Simulation summary

otherwise H-covered Ge/Si(001)-(2×1) with 1 ML Ge, reaction SiH2* → Si* + H2(g) (elimination from an adsorbed fragment; the group's H leaves with one of its own H atoms) bridging neighbouring atoms of two dimers in one row (Ge and Ge), 2.36 nm² cell | transition-state theory on r2SCAN+rVV10 (remark: not checked against measurements) | log10 of the rate constant of crossing the barrier in s⁻¹ (400 °C) -0.7 | log10 of the rate constant of crossing the barrier in s⁻¹ (600 °C) 2.6 | log10 of the rate constant of crossing the barrier in s⁻¹ (800 °C) 4.7 | log10 of the rate constant of crossing the barrier in s⁻¹ (1000 °C) 6.1
bare RuAl(110), surface Al atom (bonded to 6 Ru and 4 Al, and to C of the adsorbate; level with the adsorbate-free surface's top heavy atom) beside intact adsorbed CH2, coverage 1.00 per nm² | RPBE ΔSCF on r2SCAN+rVV10 geometries (remark: its lab check passed, but had no case like this; its calibration, in a metal, may not carry over) | core-level Al 2p3/2 binding energy (from the Fermi level, calibrated to one measured line) 72.28 eV